DFT results

Compound & Space group & Theory & Volume [A^3/atom] \\
\hline
Sc2RhSn & P4/mmm & r²SCAN & 19.6 \\
LiMgPtGe & F-43m & r²SCAN & 14.9 \\